Simulation summary

At the PBEsol level, orthorhombic LiBF4 (space group Cmcm) shows a lowest ω_opt(Γ) (< 0 if imaginary) of 26.57 cm⁻¹.